First-principles data

1. hydroxylated α-cristobalite SiO₂(101) (4.9 OH/nm², single silanols), etch step (*O)2SnF2 + HF(g) + H2O(g) → (*O)SnF3···*OH + H2O(g) (HF adding across the Sn-O back bond, with H2O as the proton's relay; once the site has reacted with 1 HF; Sn in place of the reacting Si atom; the site also has a dative bond to *OH), lateral cell size: 1.63 nm²: r2SCAN+rVV10 (remark: the saddle covers only a later part of the step) zero-point correction to the activation barrier (from the adsorbed state) -0.06 eV